First-principles data

DFT-PBEsol predicts that Cd3Zn2Se4Te in No. 8 (pressurized to 6 GPa) has an average volume per atom of 24 Å^3/atom. DFT (LDA) gives HfZrSnTe6 in No. 156 an average volume per atom of 29 Å^3/atom. DFT-HSE06 gives NbCoMo4 in No. 35 ((001)-plane biaxial strain: +2.4%) a lowest optical phonon frequency at Γ (imaginary shown as negative) of -63.88 cm^-1. DFT-PBEsol predicts that MnPt2 in No. 71 (remark: not the ground state) has a lowest optical phonon frequency at Γ (imaginary shown as negative) of 96.75 cm^-1. PET-OMAD-S (machine-learned potential) gives In3Ga3NAs5 in No. 25 (remark: without LO-TO splitting) a highest Γ-point phonon frequency of 490 cm^-1. SevenNet-l3i5+D3(BJ) (machine-learned potential) predicts that GeInSbSe in No. 156 (remark: without LO-TO splitting) has a highest Γ-point phonon frequency of 225 cm^-1. DFT-HSE06 gives AgBS2 in No. 15 (remark: doubtful: it relaxed to a cell whose proportions differ from the given one's by over 8%) a theoretical energy gap of 2.9 eV. HISS gives Ge13C in No. 119 ((001)-plane biaxial strain: -2%) (remark: doubtful) a theoretical minimum direct energy gap of 0.306 eV.